Simulation summary

Crystal & Symmetry & Case & Functional & Result & experiment \\
\hline
LaAlTe2 & Pm & -1.2% uniaxial strain along [001] & evGW@r²SCAN & calculated E_gap 0.92 eV & - \\
TaV2MoS6 & R3 & at a pressure of 5 GPa & PBEsol+SOC & calculated E_gap 0.00 eV & - \\
Cs3RbN6Br2 & P4 & at the lattice parameters of Cs3RbN6I2 & SCAN+rVV10 & calculated direct band gap 4.376 eV & - \\
lutetium oxysulphide (Lu2O2S) & P63/mmc & - & DFT (r2SCAN) & ρ_calc 8.859 g/cc; average nearest-neighbor distance 2.335 angstrom; unit-cell edge length a 3.703 angstrom; lattice constant c 13.07 angstrom; ⟨d⟩ from the Lu site to its 4 NNs 2.224 angstrom & Lu2O2S (hexagonal, P-3m1): density 9.02 g/cm³ \\